Computed values

compound & symmetry & system & theory & remark & result \\
\hline
Pb3CdS2Se2 & R-3m & (11-20) surface, 4.2 Å film & SCAN+rVV10 & doubtful: it includes the strain energy of another functional's geometry & surface energy γ 0.31 J m-2 \\
Nb2WCo9 & P4/mmm & Ta substituting for Nb, 1 in 8 & PBEsol & - & DOS within ~0.4 eV of EF 0.959 states/eV per atom \\
LiAg3Cl4 & I-42m, No. 121 & - & SOGGA & - & formation energy from the elements -0.72 eV atom⁻¹ \\
CoPSe & Pca21 & - & HSE06 & - & formation energy from the elements -0.48 eV atom⁻¹ \\